Simulation summary

| Formula | Case | Functional | Remark | Solution energy (taking up rock-salt CaO and giving off monoclinic HfO2) [eV per Ca] |
|---|---|---|---|---|
| freestanding (001)-oriented HfO₂ thin film 6 cation layers thick, cut from the ferroelectric orthorhombic Pca2_1 phase | polar c axis, 1×2 supercell, 2 OH⁻ adsorbed on the positive surface and as many H⁺ on the negative, 1 Ca substituting for Hf and 1 O vacancy, all per 52 Å² cell, dopants in the central layers | r2SCAN on r2SCAN+rVV10 geometries | not checked against measurements | -0.152 |